Simulation summary

When the aqueous cleavage of the Ti-N bond of Ti(NH2)3-NHTi(NH2)3 (a cluster model of a nitrogen-rich nitride of Ti) by HCl (3 further explicit waters, etchant at 1 mol/L, its parts already together, direct path with no adduct) is calculated with PBE0-D3(BJ)/SMD//B3LYP-D4 (remark: this method missed its lab check; the change with temperature is unreliable; the metal has fewer neighbors than in many solids, so may react far more easily than its film; the metal may hold too few waters; ωB97M-V's barriers on metals are below measured ones; forms with a further bridge, which can be much lower, were left out), the base-10 logarithm of the per-bond Eyring rate in s⁻¹ at 80 °C and a pre-associated etchant concentration of 1 mol L⁻¹ is 5.4.

We ran ωB97X-D3(BJ) on gaseous GeCl2(C2H4) (name: dichloro(ethylene)germanium) and found that its centre-to-ligand Ge–Cl distance is 2.203 Å, its minimum center–ligand bond length r(Ge–C) is 2.755 Å, its longest Ge(center)–C(ligand) distance is 2.871 Å, its smallest C2H4-Ge-Cl angle is 87 degrees, its largest C2H4-Ge-Cl angle is 92 degrees and its angle between two Ge–Cl bonds is 99 degrees.

When a missing O atom at the (100) 180° domain wall of ferroelectric orthorhombic HfO2 (space group Pca2₁) (4-coordinate O site, defect at (0.25, 0.25, 0.25) of the nonpolar prototype cell, charge state 0, one per 51 Å² of a wall that preserves the tetragonal pattern and polar-layer registry) is calculated with LDA on r²SCAN+rVV10 geometries (remark: not checked against measurements; the fixed cell favours places midway through a step), the binding energy of the defect to the domain wall, positive for attraction is 0.040 eV.

We ran HSE06 on r²SCAN geometries on an O atom (bonded to 2 Ga and 1 Zn at 1.81 to 2.02 Å) (the higher in coupling of 2 such) in amorphous mixed oxide of indium, gallium and zinc in the atomic proportions 1:3:2 (defect-free quenched configuration #5) (remark: such values missed their lab check; a learned potential made the glass) and found that its ¹⁷O quadrupole coupling C_Q (eQV_zz/h) is 5.70 MHz.